| crystal | space group | method | formation energy from the elements [eV/atom] |
|---|---|---|---|
| Y3Ge3H2 | Cmcm, no. 63 | r2SCAN+rVV10 | -0.87 |